Computed values

With vdW-DF-cx, we obtain for Bi incorporated on the Si sublattice (Bi_{Si}) in monoclinic ZnTiSiO5 in Cc, no. 9 (1-in-4 replacement) a calculated max. energy gap near E_F of 1.723 eV and a calculated gap between the highest occupied and lowest unoccupied levels of 0.211 eV.
Calculations on the (100) surface of AuCu2In4 in C2/m (3.6 Å film) with r2SCAN+SOC yield a near-Fermi-level density of states (DOS, window half-width ≈ 0.2 eV) of 0.533 states/eV per atom.
Calculations on rhombohedral potassium silver antimonide (K3Ag3Sb2) in R-3m, no. 166 with HSE yield a calculated max. energy gap near E_F of 1.795 eV and a calculated gap between the highest occupied and lowest unoccupied levels of 1.795 eV.
With HSE, we obtain for a substitutional Nb atom (Nb_{Pt}) in platinum (with 6.25% niobium) a near-Fermi-level density of states (DOS, window half-width ≈ 0.4 eV) of 0.914 states/eV per atom.
Calculations on the (110) surface of NpTe in Fm-3m (4.3 Å film) with HSE yield a net spin moment of 2.5 μB per atom.
Calculations on neutral antisite Ca on the Sn sublattice (Ca_{Sn}) in cubic Ca-Zn-Sn compound CaZnSn in F-43m, no. 216 (supercell size: 24 atoms, reference: pure elements) with GGA-PBEsol yield a formation energy E_f of 2.6 eV.
Calculations on a neutral In vacancy (next to 4 Ag, 4 In and 4 Sn) in AgIn2Sn2 in I4mm (25-atom cell) with r²SCAN yield a mean outward displacement of first-shell atoms from the defect site of -0.090 Å and a largest displacement of a host atom of 0.228 Å.
With r²SCAN, we obtain for the (1 0 0) surface of tetragonal scandium niobium silicide (ScNbSi) in P4/nmm, no. 129 (film 9.6 angstroms in thickness) an average nearest-neighbor distance ⟨d_NN⟩ of 2.709 Å, a slab thickness d between the centres of the outermost atoms of 7.660 Å and a shortest interatomic contact of 2.647 Å.
Calculations on the (0 1 0) TiSi2-type RuAl2 surface (film 12.0 angstroms in thickness) with HSE (remark: doubtful) yield an electron work function of 4.8 eV.
Calculations on the (1 1 0) tetragonal Cd2SPo surface in I-42d, no. 122 (film 6.7 angstroms in thickness) with r²SCAN yield a γ_surf of 0.3 J/m2.
Calculations on Ga incorporated on the Al sublattice (Ga_{Al}) (5-fold site) in tetragonal lanthanum aluminum silicide (LaAl3Si) in I4mm, no. 107 (1-in-15 replacement) with SevenNet-0 (machine-learned potential) yield a substitutional energy of -0.2 eV.
Calculations on Ga incorporated on the Cd sublattice (Ga_{Cd}) (site 1 of 2) in triclinic magnesium cadmium tin oxide (MgCd2Sn3O6) in P1, no. 1 (1-in-4 replacement) with PET-OMat-S+D3(BJ) (machine-learned potential) yield a substitutional energy of -0.6 eV.
Calculations on the (10-10) surface of GdPt2In in P63/mmc (11.8 Å film) with GGA-PBEsol yield an average nearest-neighbor distance ⟨d_NN⟩ of 2.735 Å, a slab thickness d between the centres of the outermost atoms of 10.09 Å and a shortest interatomic contact of 2.638 Å.
Calculations on a neutral Sc vacancy in Sc2TeSe in P-6m2 (36-atom cell, from the pure elements) with GGA-PBEsol yield a formation energy E_f of 1.0 eV.
Calculations on the (1 0 1) cristobalite-type germanium(IV) oxide surface in P41212, no. 92 (film 12.3 angstroms in thickness) with r²SCAN yield an ionisation energy of 8.8 eV.
Calculations on Y3AuZn2 in P-3m1 with SevenNet-l3i5 (machine-learned potential) yield a volume per atom of 23 Å3/atom.
Calculations on trigonal Ag-Cu-In compound Ag8CuIn5 in P3m1, no. 156 with GGA-PBEsol yield an E_form of 0.1 eV atom⁻¹.
Calculations on the (0001) hexagonal Ni-In compound Ni3In surface in P63/mmc, no. 194 (film 8.3 angstroms in thickness) with r²SCAN yield an average nearest-neighbor distance ⟨d_NN⟩ of 2.504 Å, a slab thickness d between the centres of the outermost atoms of 6.686 Å and a shortest interatomic contact of 2.461 Å.
Calculations on BaAlSiF in P4/nmm with SevenNet-l3i5 (machine-learned potential) yield a volume per atom of 22 Å3/atom.
Calculations on neutral antisite Ir on the In sublattice (Ir_{In}) in hexagonal Ir-Zn-In compound IrZnIn2 in P63/mmc, no. 194 (supercell of 32 atoms) with HSE yield a near-Fermi-level density of states (DOS, window half-width ≈ 0.4 eV) of 0.255 states/eV per atom.
With r²SCAN, we obtain for the (001) surface of AgZn4 in C2/m (11.6 Å film) an electron work function of 4.2 eV.
With HSE, we obtain for monoclinic MgHgZn2Se2S2 in Cm, no. 8 an E_form of -0.9 eV atom⁻¹.
With PET-OMAD-S (machine-learned potential), we obtain for Ga incorporated on the Cd sublattice (Ga_{Cd}) in orthorhombic Cd2Zn2SSe3 in Amm2, no. 38 (1-in-8 replacement) a substitutional energy of 0.3 eV.
Calculations on tetragonal barium iridium nickel silicide (BaIrNiSi2) in I-4m2, no. 119 with r²SCAN yield a volume per atom of 20 Å3/atom.
With HSE, we obtain for the (001) surface of cubic Zr2C in Fd-3m (9.3 Å film) (remark: doubtful) a calculated energy band gap of 0.3 eV.
With r²SCAN, we obtain for the (11-20) surface of Ti4SiC2S in P-6m2 (6.2 Å film) an electron work function of 3.3 eV.
With r²SCAN, we obtain for monoclinic Cu4CoSi2S7 in C2, no. 5 (remark: not the ground state) an average distance from Si to its 4 nearest neighbors of 2.160 Å.
With SevenNet-0 (machine-learned potential), we obtain for the (010) surface of Nb2NiAs in P21/m (5.4 Å film) a γ_surf of 1.8 J/m2.
Calculations on a neutral O vacancy (site 1 of 7) in Cd2P2O7 in P-1 (44-atom cell, from the pure elements) with r2SCAN+D3(BJ)-ATM yield a formation energy E_f of 4.3 eV.
Calculations on the (110) surface of rock-salt SnAs in Fm-3m (8.1 Å film) with DFT-LDA yield an electron work function of 4.9 eV.
With HSE, we obtain for hexagonal scandium gallium aluminum nitride (Sc4GaAlN2) in P-6m2, no. 187 (remark: doubtful: it includes the strain energy of another functional's geometry) an E_form of -1.3 eV atom⁻¹.
With BEEF-vdW, we obtain for the (1 1 0) cubic Ti-Mn-Rh-Co compound TiMnRhCo surface in F-43m, no. 216 (film 8.4 angstroms in thickness) (remark: doubtful) a net spin moment of 1.1 μB per atom.